HSE predicts that the Vac(O)-Cl(O) associate in monoclinic ZrO2 (lowest formation energy configuration for each q) (remark: the supercell may bias an open shell's anisotropy; its two charges lie on unlike sites or axes; a charge isn't stable at this strain; not checked against measurements) has a defect level E(+3/+2) − E_v, (001) biaxial strain of -2% of 4.075 eV.